Simulation summary

Crystal	Symmetry	System	Method	Remark	Energy of defect formation with the Fermi level at the gap centre [eV]
La3CoWO6S3	P63/m	Mg on La's site, in the growth that favours it most	r2SCAN with HSE06 band edges	further charges may be stable	1.48
wurtzite AlN	#186	Co$_{i}$, defect formation energy minimized over growth conditions	r2SCAN with HSE06 band edges	further charges may be stable	5.07
GaAl$_{3}$N$_{4}$	#8	O$_{N}$, Wyckoff 2a (0.44, 0, 0.76), at the chemical potential limit that most favors the defect	r2SCAN with HSE06 band edges	-	0.44
Cu2CdGeTe2Se2	Fmm2	Cu vacancy, in the growth that favours it most	r2SCAN+rVV10 with HSE06 band edges	-	0.05